Simulation summary

With r2SCAN meta-GGA, we obtain for an ordered alloy with tin at a site fraction x = 1/2 on the germanium sublattice of germanium (Ge) (space group Fd$\bar{3}$m) (neutral GeSn cell of symmetry F-43m, in tension along [111], other stresses relaxed) a transverse strain (perpendicular to the load and to [1-10], at 1% tensile strain) of -0.2 %, a transverse strain (perpendicular to the load and to [1-10], at 2.5% tensile strain) of -0.4 %, a transverse strain (perpendicular to the load and to [1-10], at 5% tensile strain) of -0.7 %, a transverse strain (perpendicular to the load and to [1-10], at 7.5% tensile strain) of -1.0 %, a transverse strain (perpendicular to the load and to [1-10], at 10% tensile strain) of -1.3 % and a transverse strain (perpendicular to the load and to [1-10], at 12.5% tensile strain) of -1.5 %.